First-principles data

a (11-20)-oriented In2AlP2As surface (P3m1) (6.2 Å film) was studied in LDA, where its calculated smallest valence-to-conduction band gap at the same k-point equals 0.668 eV.

A sheet of Ge2CO2 (I-4m2) (5 layers) was studied in r2SCAN+D3(BJ), where its EA equals 5.91 eV.

Within PBEsol, P incorporated on the C sublattice (site 6 of 6) in MoSiC2 (P3m1) (4.17% P) is found to have a lattice parameter a of 3.103 Å, a cell parameter along the c axis of 16.84 Å, an average nearest-neighbor distance at the 4-coordinate dopant site of 2.200 Å and a lattice volume change on a per-atom basis of 1.775 %.

Within PBE, Ge incorporated on the Si sublattice (9-fold site) in BaMg4Si3 (P4/mmm) (16.7% Ge) is found to have a density of states N(E) averaged over approximately EF ± 0.4 eV of 0.173 states/eV per atom.

Within PBE, a (010)-oriented TiTaSiGe surface (Cm) (3.6 Å film) is found to have a density of states N(E) averaged over approximately EF ± 0.2 eV of 1.034 states/eV per atom.

A neutral Ga vacancy (next to 2 As and 2 Bi) in Ga3AsBi2 (Cm) (30-atom cell) was studied in PBEsol (remark: doubtful), where its density of states N(E) averaged over approximately EF ± 0.4 eV equals 0.297 states/eV per atom.

Within r2SCAN, the (010) surface of monoclinic Cu2GeS3 (Cc) (11.1 Å film) is found to have an IP of 5.20 eV.

The (111) surface of fluorite CdF2 (Fm-3m) (12.7 Å film) was studied in PET-MAD-S 1.6 (machine-learned potential), where its surface energy σ equals 0.51 J/m².

The (110) surface of Mn2IrGe (F-43m) (6.2 Å film) was studied in PBEsol, where its density of states N(E) averaged over approximately EF ± 0.2 eV equals 1.048 states/eV per atom, its degree of spin polarisation around EF equals -21.46 % and its largest local magnetic moment (spin contribution) equals 3.444 μ_B.

TiNb4AlC2 (P-6m2) was studied in PET-OMAD-S (machine-learned potential), where its elastic tensor component C44 equals 62.29 GPa, its isotropic Poisson ratio (VRH) equals 0.287, its polycrystalline longitudinal sound velocity equals 6.244 km s⁻¹, its transverse acoustic velocity vT in polycrystalline form equals 3.413 km s⁻¹ and its Debye temperature (elastic) equals 464.6 K.

Vanadium incorporated on the W sublattice in tetragonal WSi2 (I4/mmm) (under +2% of biaxial strain in the (001) plane, 1 in 9) was studied in PBE (remark: doubtful: it includes the strain energy of another functional's geometry), where its substitution energy equals -0.30 eV.

Bi incorporated on the Pb sublattice (site 1 of 3) in Pb3GeSi3C5 (P3m1) (1 in 9) was studied in PBE, where its substitution energy equals 0.73 eV.

Within PBEsol, rutile-type WO2 (remark: doubtful: it includes the strain energy of another functional's geometry) is found to have a formation energy of -1.96 eV atom⁻¹. In the lab, WO2 (P21/c) shows a formation enthalpy of -587 kJ/mol.

Within rev-vdW-DF2, Sn substituting for Hf (site 2 of 2) in Hf2ZrTaSe8 (P2/m) (1 in 4) is found to have a density of states N(E) averaged over approximately EF ± 0.4 eV of 0.277 states/eV per atom.

Within PBE, Al4P2AsSb (Pm) is found to have a calculated widest DOS gap near the Fermi level EF of 0.650 eV and a calculated E_LUMO − E_HOMO of 0.650 eV.

N substituting for C (site 1 of 2) in W2C (P-31m) (1 in 9) was studied in PBE, where its lattice parameter a equals 5.244 Å, its cell parameter along the c axis equals 4.776 Å, its average nearest-neighbor distance at the 6-coordinate dopant site equals 2.107 Å and its lattice volume change on a per-atom basis equals -0.181 %.